We ran PBEsol on HSE06 geometries on the complex formed by an interstitial H atom and a missing Ga atom in cubic GaAs (charge -1, spin 1/2, about Cs symmetry, nucleus: As with 4 Ga at 2.45 to 2.47 Å, 4.15 Å from the atom with the most spin, mean of 2 alike) (remark: probably depends on the cell's size; rough, as it's sensitive to the k-mesh) and found that its C$_{Q}$(⁷⁵As) is 9.79 MHz.